First-principles data

When an O atom (bonded to 3 Ga at 1.87 to 2.03 Å) in amorphous In-Ga oxide (In:Ga = 1:5) (defect-free, quenched sample 1) is calculated with r2SCAN with semicore states (remark: such values missed their lab check; a learned potential made the glass), the oxygen-17 quadrupolar coupling C_Q is 6.29 MHz.